1. YAlTe₃ (No. 11): HSE06 (remark: doubtful) harmonic mean of the directional hole effective masses 0.511 m0
2. rock-salt BaTe, at 2 GPa: PBEsol harmonic mean of the directional hole effective masses 0.330 m0
3. Ga4PBiSb2 (Pmm2): LDA Debye characteristic temperature from elastic data 266.6 K
4. K2NiF2Br2 (C2/m): PBEsol+U V/N 21.4 Å3/atom